Calculated properties

compound & space group & case & theory & remark & workfunction [eV] \\
\hline
cubic Ti2C & - & (001) surface, 6.5-Å-thick slab & DFT-r2SCAN & - & 3.82 \\
NiRuGe2 & P2_1, no. 4 & (001) surface, 4.7-Å-thick slab & DFT-PBEsol & - & 4.79 \\
Nb2VTaS8 & - & ultrathin sheet & DFT-PBE & - & 5.45 \\
ZrS & - & thin (110)-oriented layer, ca. 8 Å thick & DFT-PBEsol & - & 3.16 \\
Al12W & Im-3, no. 204 & (001) surface, 3.8-Å-thick slab & DFT-PBEsol & - & 3.99 \\
Ga2Pd2Ce & P4/nmm, no. 129 & (100) surface, 8.4-Å-thick slab & DFT-PBEsol & - & 4.05 \\
CoPtNi & I4mm & (110) surface, 5.6 Å film & DFT-PBEsol & - & 5.23 \\
L12 Cu3Pd & Pm-3m, no. 221 & (111) surface, 6.3-Å-thick slab & DFT-PBE & - & 4.94 \\
TiH2 & - & thin (111)-oriented layer, approximately 10 Å thick, with Br on the outermost H sites & DFT-PBE & - & 3.35 \\
PbSiN2 & P3m1, no. 156 & ultrathin sheet, 2-layer & PBE+D3(BJ) & doubtful & 5.92 \\
ZrNbN2 & P-6m2 & (11-20) surface, 4.6 Å film & r2SCAN+rVV10 & - & 3.88 \\
WSeTe & - & neutral tungsten on the tellurium site in a sheet, supercell of 36 atoms at an in-plane biaxial strain of +1.2% & DFT-PBEsol & doubtful & 4.39 \\